DFT results

Calculations on Y3Ni4Ga4 (I-43m) with r²SCAN yield a nearest neighbours (Ni–Ga) of 2.27 Å and a nearest neighbours (Y–Ga) of 2.99 Å.
Calculations on Pd7AgP2 (I4/mmm) with r²SCAN yield an interband ε2 (0.5 eV) of 85, an interband ε2 (0.75 eV) of 45, an interband ε2 (1 eV) of 36, an interband ε2 (1.25 eV) of 32, an interband ε2 (1.5 eV) of 19 and an interband ε2 (2 eV) of 15.
With r2SCAN+rVV10, we obtain for C14H14Cu2I2N4 (P-1) an electrons per atom (filled shells, H 1s) of 0.7, a band centre from the valence band top (filled shells, H 1s) of -6.86 eV, an electrons per atom (filled shells, I 5p) of 5.6 and a band centre from the valence band top (filled shells, I 5p) of -2.02 eV.
With r²SCAN, we obtain for Ba2H3At (P-3m1) an electrons per atom (filled shells, Ba 5p) of 6.0, a band centre from the valence band top (filled shells, Ba 5p) of -12.75 eV, an electrons per atom (filled shells, H 1s) of 1.6, a band centre from the valence band top (filled shells, H 1s) of -1.88 eV, an electrons per atom (filled shells, At 6p) of 5.7 and a band centre from the valence band top (filled shells, At 6p) of -2.63 eV.
With r²SCAN, we obtain for Pd2Ag3 (P21/m) a calculated band gap of 0.00 eV.
Calculations on ScMnCo (Imma) with r²SCAN yield an energy of formation of -0.23 eV/atom.
With r2SCAN+U, we obtain for ZnCoF5 (C2/c) a largest spin moment within a sphere of 3.10 μB and a best other order less best altermagnet of -1.6 meV per magnetic atom.
With r²SCAN, we obtain for Ba10Sr6Ca (P-31m) an electrons per atom (filled shells, Ba 5p) of 6.0 and a band centre from the Fermi level (filled shells, Ba 5p) of -14.70 eV.
Calculations on Li4Dy3TmS8 (R-3m) with r²SCAN yield a mean electron mass of 0.53 m_e.
Calculations on AgPu4O12 (C2/m) with r²SCAN yield a nearest neighbours (Pu–O) of 1.84 Å and a nearest neighbours (Ag–O) of 2.19 Å.
Calculations on Ba2MgAu3 (Fmmm) with r²SCAN yield a states at the Fermi level of 0.70 per eV per atom.
Calculations on C11H11FN2O (P21) with r2SCAN+rVV10 yield a hole mass (along b) of 4.6 m_e and a hole mass (at 2° from a) of 7.0 m_e.
With r2SCAN+rVV10, we obtain for Sb2O2(CO3) (Cm) a hole mass (at 6° from the normal to the bc plane) of 1.2 m_e, a hole mass (along b) of 1.5 m_e and a hole mass (at 6° from c) of 3.1 m_e.
With r²SCAN, we obtain for Ba2Fe3B5 (C2) a mean Bader basin volume (Ba) of 23.4 Å³, a mean Bader basin volume (Fe) of 12.4 Å³ and a mean Bader basin volume (B) of 11.6 Å³.
With HSE, we obtain for CaAu2 (Imma) a calculated band gap of 0.00 eV.
Calculations on CoFeP2O7 (P1) with r2SCAN+U yield a mean Bader basin volume (Co) of 9.8 Å³, a mean Bader basin volume (Fe) of 10.6 Å³, a mean Bader basin volume (P) of 2.7 Å³ and a mean Bader basin volume (O) of 13.6 Å³.
Calculations on VRhPtZn (P4mm) with r²SCAN yield a resistivity times mean free path along worst axis of 25.6 ×10⁻¹⁶ Ω m².
Calculations on CaYIrGe2 (C2/m) with r²SCAN yield an electrons per atom (filled shells, Ge 4p) of 3.2 and a band centre from the Fermi level (filled shells, Ge 4p) of -2.75 eV.
Calculations on LuScNi4 (F-43m) with r²SCAN yield a states at the Fermi level of 0.59 per eV per atom.
Calculations on Ba3Zr2S7 (I4/mmm) with r2SCAN+rVV10 shifted to the HSE06 gap yield a calculated onset above band gap of 0.40 eV, an onset of direct absorption at 10 per μm of 2.49 eV, a direct absorption at 589 nm of 0.82 per μm and an efficiency of an ideal solar cell 0.5 μm thick by direct absorption of 17.4 %.
With r²SCAN, we obtain for copper dialuminide (Pnma) a field gradient Vzz (Cu) of -1.73 ×10²¹ V/m², a field gradient's asymmetry (Cu) of 0.89, a quadrupole coupling size (Cu) of 9.19 MHz and a highest NQR line (Cu) of 5.17 MHz.
Calculations on Ba3MgIrO6 (R-3c) with r2SCAN shifted to the HSE06 gap yield a refractive index at 589 nm (across c) of 1.84 and a refractive index at 589 nm (along c) of 0.27.
With r²SCAN, we obtain for Y2Au8Ga (Immm) a permittivity at 633 nm (ε1) of -9.8 and a permittivity at 633 nm (ε2) of 19.
With r²SCAN, we obtain for Pd3Cu2In2 (C2/m) an energy of formation of -0.35 eV/atom.